Calculated properties

With r2SCAN meta-GGA, we obtain for K2FeO3 in Cmcm an energy change from FM to the most stable non-FM ordering of -0.9 meV per magnetic atom.